1. Rh4AuIn3 (No. 123): DFT-r2SCAN C11 286 GPa, C12 92.1 GPa, C13 157 GPa, C33 219 GPa, C44 97.1 GPa, C66 29.9 GPa
2. Cs3LiNp3S8 (No. 166): r2SCAN+rVV10 energy above the hull (EAH) 37 meV per atom, cohesive energy 4.62 eV/atom, calculated density 5.05 g cm⁻³
3. PbCd(CO3)2 (R-3): DFT-r2SCAN mean atoms-in-molecules (AIM) charge on Pb 1.54 e, mean atoms-in-molecules (AIM) charge on Cd 1.46 e, mean atoms-in-molecules (AIM) charge on C 2.36 e, mean atoms-in-molecules (AIM) charge on O -1.29 e
4. BaCa2Pt (No. 63): DFT-r2SCAN CIE L* 78, a* -2, b* (CIELAB color) 14, chroma in the CIE L*a*b* colour space 15
5. Y2IrCuGa4 (No. 38): DFT-r2SCAN first-neighbor distance r(Cu–Ga) 2.55 Å, dNN(Ga–Ga) 2.55 Å, first-neighbor distance r(Ir–Ga) 2.59 Å, first-neighbor distance r(Y–Cu) 2.91 Å, first-neighbor distance r(Y–Ir) 2.91 Å
6. strontium arsenate (No. 14): r2SCAN shifted to the HSE06 gap direct absorption edge (α = 1 μm⁻¹) 6.23 eV, calculated absorption threshold measured from the band-gap energy 0.49 eV, direct absorption edge (α = 10 μm⁻¹) 6.84 eV, direct absorption coefficient at 589 nm 0.00 per μm, ideal PCE at 0.5 μm absorber thickness (direct transitions only) 0.0 %
7. PbPuF6 (R-3m): DFT-r2SCAN electron effective mass m* 18.00 m_0
8. NiRhIr (No. 12): DFT-HSE06 calculated Eg 0.00 eV
9. MnNi3Cu4 (No. 12): DFT-r2SCAN shear modulus G 65.6 GPa, modulus of elasticity in tension 175 GPa, Poisson ratio 0.33, calculated density 8.92 g cm⁻³, bulk modulus 174 GPa, AU 0.39
10. RbScSnBr6 (No. 149): DFT-HSE06 calculated Eg 3.59 eV
11. Co2In2Ga (No. 71): DFT-r2SCAN interband part of Im ε(ω) at a photon energy of 3 eV 14, interband part of Im ε(ω) at a photon energy of 5 eV 10
12. bromophenylboronic acid (No. 2): r2SCAN+rVV10 shear modulus G 6.3 GPa, modulus of elasticity in tension 16.3 GPa, Poisson ratio 0.30, calculated density 1.91 g cm⁻³, bulk modulus 11.4 GPa, AU 4.0